First-principles data

Q: What does ωB97X-D3(BJ) give for the gas-phase ligand exchange TiHI3 + AlH3 → TiH2I2 + AlH2I?
A: The reaction entropy at 298 K and 1 bar is 26.3 J/(mol K) and the zero-point contribution to the reaction enthalpy is 0.5 kJ/mol.

Task: estimate the ωB97M-V/SMD//B3LYP-D4 result for the second transition state in the aqueous oxidation of the Si-H bond of Si-H on the dimer of a nine-atom cage cut from Si(100) and capped with H (a cluster model of silicon) by H2O2 with NH3 (3 further explicit waters, etchant at 1 mol/L, its parts already together, multistep oxidation; at this point: H-O forms, Si-H breaks and O-O breaks) (remark: probably too high, as this functional overestimates saddles with a long O-O bond).
Answer: Si-H Wiberg bond order (bond to the leaving group) 0.61, intrinsic atomic orbital charge on the central Si 0.42 e and intrinsic atomic orbital charge on the leaving H -0.08 e

Task: estimate the optB88-vdW//rev-vdW-DF2 result for the dissociation of adsorbed (CH$_3$)$_3$CNH$_2$ into adsorbed CH$_3$C(CH$_2$)(CH$_3$)NH$_2$ and H on Ir(111) with 1.9 preadsorbed Cp ligands per nm² (lateral cell area: 1.61 nm²) (remark: the same calculation in rev-vdW-DF2 missed its lab check on clean surfaces' barriers; the layer has a lower arrangement that the search missed; the clean surface's cell may differ in width).
Answer: energy of the transition state less that on the clean surface, both relative to the gas 0.44 eV

Task: estimate the DD-PBE0 on HSE06 geometries result for gallium at the aluminum position paired with yttrium at the aluminum position in sapphire (alumina) (charge -1, spin 1/2, about C1 symmetry, nucleus: Al with 6 O at 1.70 to 2.05 Å, 3.82 Å from the atom with the most spin) (remark: this charge is never the stable one; the isotropic part lacks core polarization).
Answer: isotropic ²⁷Al hyperfine coupling a 24.0 MHz and axial ²⁷Al hyperfine coupling b (A∥ = a + 2b) 1.43 MHz